Formula, Case, Theory, Remark, Result
"HfO2:Ce (Pca2₁, Ce on 6.25% of cation sites)", "(001) epitaxial film, biaxial strain of +2%, alloy modelled by one Hf30Ce2O64 SQS, spatially uniform switching where the spacer layers turn polar and the polar layers turn into spacers", HSE06 on r²SCAN+rVV10 geometries, -, calculated electronic band gap (at the transition state) 3.96 eV
rutile-phase TiO2 containing 2 Al in place of Ti and 1 vacant O site per 8 formula units, "film orientation: (100), biaxial strain: +2%, space group: P1, configuration: lowest in energy found", HSE06 on r²SCAN+rVV10 geometries, not checked against measurements, calculated electronic band gap 3.85 eV
Sc-doped polar orthorhombic Hf0.5Zr0.5O2 (Pca2₁) with Sc on 6.25% of cation sites and charge-compensating vacancies on 1.56% of O sites, "(111)-oriented film at +2% epitaxial strain, biaxial, one Hf15Zr15Sc2O63 special quasirandom structure, uniform switching through the Pbcm phase, oxygen ions passing through the cation planes", HSE06 on r²SCAN+rVV10 geometries, -, calculated electronic band gap (at the transition state) 4.96 eV
"antipolar orthorhombic (Pbca) HfO2 with Ca on 3.12% of the cation sites, compensating vacancies on 1.56% of the O sites and uncompensated vacancies on 1.56% of the O sites", "stress-free, one quasi-random Hf31CaO62 cell", HSE06 on r²SCAN+rVV10 geometries, not checked against measurements, calculated electronic band gap (counting any defect levels) 2.57 eV
alpha-PbO2-type polymorph of TiO2 with 2 aluminum and 1 molybdenum co-substituted for titanium in every 8 formula units, "most favorable arrangement found, C2 symmetry, no external stress", HSE06 on r²SCAN+rVV10 geometries, not checked against measurements; the α-PbO2-type cell's phonons weren't tested, calculated electronic band gap 3.48 eV
Sr-doped polar orthorhombic ZrO2 (Pca2₁) with Sr on 3.12% of cation sites and charge-compensating vacancies on 1.56% of O sites, "(111) film, biaxial strain ε = +1%, one quasi-random cation arrangement in a Zr31SrO63 cell", r²SCAN+rVV10, not checked against measurements, calculated electronic band gap (counting any defect levels) 3.96 eV
"Hf0.5Zr0.5O2 with molybdenum on 12.5% of its cation sites and charge-compensating vacancies on 6.25% of its cation sites, in the polar orthorhombic Pca2_1 phase", "zero stress, one Zr14Hf12Mo4O64 SQS supercell, best unconstrained minimum-energy path found for switching 32 f.u.", HSE06 on r²SCAN+rVV10 geometries, -, calculated electronic band gap (at the transition state) 3.16 eV
La-doped polar orthorhombic Hf0.75Zr0.25O2 (Pca2₁) with La on 6.25% of cation sites and charge-compensating vacancies on 1.56% of O sites, "relaxed lattice parameters and positions (zero stress), one Hf23Zr7La2O63 SQS, no configurational averaging", PBEsol, not checked against measurements, calculated electronic band gap (counting any defect levels) 3.52 eV
"(Li, Ti) co-doped layered hexagonal AlN with 4.17% Li and 8.33% Ti on the cation sites, layers held flat", "relaxed lattice parameters and positions (zero stress), one Al42Ti4Li2N48 SQS, no configurational averaging", r2SCAN, the same calculation in HSE06 missed its lab check, calculated electronic band gap (counting any defect levels) 1.76 eV
Pca21-phase Hf0.5Zr0.5O2 with germanium on 6.25% of its cation sites and charge-uncompensated vacancies on 1.56% of its O sites, "fully relaxed, one Hf15Zr15Ge2O63 SQS, uniform shift-across (SA) switching path through Pbcm, O passing through the cation planes", HSE06 on r²SCAN+rVV10 geometries, -, calculated electronic band gap (at the transition state) 4.00 eV
"P42/nmc-phase HfO2 with 6.25% La and 6.25% Sc cation substitution, compensated by vacancies on 3.12% of the O sites", "relaxed lattice parameters and positions (zero stress), one Hf28La2Sc2O62 SQS, no configurational averaging", HSE06 on r²SCAN+rVV10 geometries, "not checked against measurements; the tetragonal cell is distorted, and is tetragonal only on average", calculated electronic band gap (counting any defect levels) 5.88 eV
Ge-doped tetragonal ZrO2 (P42/nmc) with 6.25% of the cation sites substituted, "polar-phase (001) in-plane lattice, ε∥ = +1%, this phase in its lowest-energy epitaxial orientation, single quasirandom Zr30Ge2O64 supercell", PBEsol, "not checked against measurements; the tetragonal cell is distorted, and is tetragonal only on average", calculated electronic band gap (counting any defect levels) 4.16 eV
w-AlN:B with B at 4.17% of cation sites, "(0001) thin film, in-plane biaxial strain -1%, one Al46B2N48 quasirandom supercell, homogeneous ferroelectric switching along the path through the planar h-BN-like configuration", HSE06 on r²SCAN+rVV10 geometries, -, calculated electronic band gap (at the transition state) 4.93 eV
"ZrO2, antipolar o-phase (Pbca), Sn on 3.12% of cation sites, 1.56% of O sites vacant and uncompensated", "relaxed lattice parameters and positions (zero stress), one Zr31SnO63 SQS, no configurational averaging", HSE06 on r²SCAN+rVV10 geometries, not checked against measurements, calculated electronic band gap (counting any defect levels) 3.50 eV
polar orthorhombic (Pca21) ZrO2 with Dy on 12.5% of the cation sites and compensating vacancies on 3.12% of the O sites, "stress-free, one quasi-random Zr28Dy4O62 cell", HSE06 on r²SCAN+rVV10 geometries, not checked against measurements; a more distorted form of the stress-free polar phase is lower; 4f levels left out, calculated electronic band gap (counting any defect levels) 4.97 eV
"B-doped layered hexagonal Al0.67Sc0.33N (16.7% of cation sites, layers held flat)", "+3% biaxial strain relative to the wurtzite phase's (0001) plane, one Al24Sc16B8N48 SQS cell", HSE06 on r²SCAN+rVV10 geometries, this method missed its lab check, calculated electronic band gap (counting any defect levels) 2.59 eV